{"formula": "monoclinic Al₂GaIn₅As₈", "sg": "No. 6", "case": "neutral aluminum-site vacancy (site 1 of 2), 32 atoms per supercell", "xc": "PBEsol", "remark": "doubtful: the moment doesn't fit the electron count, so bands are partly filled on this k-mesh", "total spin moment ms of the cell [μ_B]": 0.517, "max. atomic spin moment ms [μ_B]": 0.106}
{"formula": "RuIr2Si2", "sg": "P-3m1", "case": "(0001) surface, 10.2 Å film", "xc": "vdW-DF-C09", "work function φ [eV]": 4.6}
{"formula": "monoclinic InSc₄Y₃N₈", "sg": "No. 8", "case": "neutral scandium-site vacancy (site 1 of 4), 32 atoms per supercell", "xc": "PBEsol", "remark": "doubtful: the moment doesn't fit the electron count, so bands are partly filled on this k-mesh", "theoretical widest band gap in the vicinity of the Fermi level [eV]": 0.805, "theoretical highest occupied to lowest unoccupied eigenvalue gap [eV]": 0.000}
{"formula": "VMoNi12Ga2", "sg": "I4/mmm", "xc": "PBEsol", "formation enthalpy [eV atom⁻¹]": -0.3}
{"formula": "BaCaAu2", "sg": "P4/mmm", "xc": "r²SCAN", "atomic volume [Å3/atom]": 27}
{"formula": "orthorhombic Pt₅Nb₂Ta₂", "sg": "No. 71", "xc": "PET-OMat-S (machine-learned potential)", "G_VRH [GPa]": 64.35, "isotropic Young's modulus in the Voigt–Reuss–Hill (VRH) scheme [GPa]": 175.8, "highest Gamma-point phonon wavenumber of the calculated cell [cm^-1]": 217.5, "ΔH_mix relative to Ta₄Pt₅ (I4/mmm) and Nb₄Pt₅ (I4/mmm) [meV atom⁻¹]": 0.019, "Hill-averaged Poisson ratio": 0.366, "isotropic aggregate VP [km/s]": 4.245}
{"formula": "Ir2CoPt", "sg": "R3m", "xc": "PBEsol", "net magnetization [Bohr magnetons per atom]": 0.4}
{"formula": "tetragonal Ta₄HfC₅", "sg": "No. 87", "xc": "PET-OMat-S (machine-learned potential)", "atomic volume [Å3/atom]": 11}